According to AM05, the N_O defect (site 5 of 5) in Zn₂In₂O₅ (R3m) (1-in-20 replacement) has a total spin magnetic moment of the cell of 1 μ_B and a maximum atom-resolved spin moment of 0.552 μ_B.
According to rVV10, the neutral Hᵢ defect in AgCN₄H₄ (P1̄) (40-site supercell) has a total spin magnetic moment of the cell of 1 μ_B.